{"formula": "Ba3CeVS6", "sg": "R-3c, #167", "xc": "r2SCAN+rVV10", "avg. Bader vol. (Ba) [Å³]": 26.1, "avg. Bader vol. (Ce) [Å³]": 19.9, "avg. Bader vol. (V) [Å³]": 10.7, "avg. Bader vol. (S) [Å³]": 29.2}